Calculated properties

As3La4O2Sr2 [I4/mmm, #139]; r2SCAN+rVV10; interband ε2 at 0.5 eV: 16; interband ε2 at 0.75 eV: 13; interband ε2 at 1 eV: 11; interband ε2 at 1.25 eV: 5.8; interband ε2 at 1.5 eV: 5.3; interband ε2 at 2 eV: 4.7
yttrium iron carbide (Y2Fe5C4) [Fmmm, #69]; r2SCAN; interband ε2 at 3 eV: 15; interband ε2 at 5 eV: 9.1
Mg8Rh2Pt intermetallic [C2/m, #12]; r2SCAN; interband ε2 at 3 eV: 10; interband ε2 at 5 eV: 4.3
ScTi4Pt5 [P4/mmm]; r2SCAN; interband ε2 at 3 eV: 13; interband ε2 at 5 eV: 12
Ca2Pd3Ge2 [C2/m]; r2SCAN; interband ε2 at 0.5 eV: 30; interband ε2 at 0.75 eV: 49; interband ε2 at 1 eV: 36; interband ε2 at 1.25 eV: 31; interband ε2 at 1.5 eV: 21; interband ε2 at 2 eV: 12
Y4Au5In intermetallic [P4/mmm, #123]; r2SCAN; interband ε2 at 3 eV: 7.2; interband ε2 at 5 eV: 7.1
magnesium gold germanide (MgAu2Ge) [P2_1/m, #11]; r2SCAN; interband ε2 at 0.5 eV: 57; interband ε2 at 0.75 eV: 56; interband ε2 at 1 eV: 50; interband ε2 at 1.25 eV: 30; interband ε2 at 1.5 eV: 29; interband ε2 at 2 eV: 29
manganese gold sulfide (Mn4AuS8) [F-43m, #216]; r2SCAN; interband ε2 at 0.5 eV: 7.0; interband ε2 at 0.75 eV: 16; interband ε2 at 1 eV: 15; interband ε2 at 1.25 eV: 15; interband ε2 at 1.5 eV: 14; interband ε2 at 2 eV: 11
D019 Ir3Mo; r2SCAN; interband ε2 at 0.5 eV: 60; interband ε2 at 0.75 eV: 60; interband ε2 at 1 eV: 49; interband ε2 at 1.25 eV: 41; interband ε2 at 1.5 eV: 36; interband ε2 at 2 eV: 39
CaP2Pt7Sb2 [I4/mmm, #139]; r2SCAN; interband ε2 at 0.5 eV: 61; interband ε2 at 0.75 eV: 36; interband ε2 at 1 eV: 37; interband ε2 at 1.25 eV: 40; interband ε2 at 1.5 eV: 31; interband ε2 at 2 eV: 24
Ta5Mo2 intermetallic [C2/m, #12]; r2SCAN; interband ε2 at 0.5 eV: 72; interband ε2 at 0.75 eV: 47; interband ε2 at 1 eV: 38; interband ε2 at 1.25 eV: 30; interband ε2 at 1.5 eV: 22; interband ε2 at 2 eV: 19
ScCu2Al [Fm-3m]; r2SCAN; interband ε2 at 0.5 eV: 17; interband ε2 at 0.75 eV: 14; interband ε2 at 1 eV: 21; interband ε2 at 1.25 eV: 29; interband ε2 at 1.5 eV: 24; interband ε2 at 2 eV: 15
PdZn8 intermetallic [I4/mmm, #139]; r2SCAN; interband ε2 at 3 eV: 9.4; interband ε2 at 5 eV: 4.8
MgRu6Si5 [Immm]; r2SCAN; interband ε2 at 3 eV: 16; interband ε2 at 5 eV: 8.2
HfTa2Ga2 intermetallic [P4/mbm, #127]; r2SCAN; interband ε2 at 0.5 eV: 32; interband ε2 at 0.75 eV: 26; interband ε2 at 1 eV: 22; interband ε2 at 1.25 eV: 21; interband ε2 at 1.5 eV: 20; interband ε2 at 2 eV: 15
tetragonal palladium monoxide; r2SCAN; interband ε2 at 3 eV: 10; interband ε2 at 5 eV: 3.2